{"formula": "monoclinic ordered CuAlTe₀.₅S₁.₅", "sg": "C2, #5", "xc": "r²SCAN", "density [g/cm³]": 4.14, "energy relative to the most stable decomposition products [meV per atom]": 46, "cohesive energy [eV atom⁻¹]": 4.05}
{"formula": "YBiSe3", "sg": "R3m", "xc": "r²SCAN", "density [g/cm³]": 6.01, "energy relative to the most stable decomposition products [meV per atom]": 38, "cohesive energy [eV atom⁻¹]": 4.07}